{"compound": "wurtzite AlN", "space_group": "P63mc", "system": "Al-site Be neighboring Al-site Y, charge 0, spin 1/2, about C1 symmetry, nucleus: Al with 4 N at 1.88 to 1.90 Å, 4.37 Å from the atom with the most spin", "method": "r2SCAN on HSE06 geometries", "²⁷Al quadrupolar coupling constant [MHz]": -1.49, "local spin population from Voronoi analysis [electrons]": 0.015}
{"compound": "alpha-Al2O3", "space_group": "R-3c", "system": "Al-site Bi, charge -1, spin 1/2, about C3 symmetry, nucleus: Al with 6 O at 1.91 to 1.93 Å, 3.12 Å from the atom with the most spin", "method": "DD-PBE0 on HSE06 geometries", "²⁷Al quadrupolar coupling constant [MHz]": 1.89, "local spin population from Voronoi analysis [electrons]": 0.000}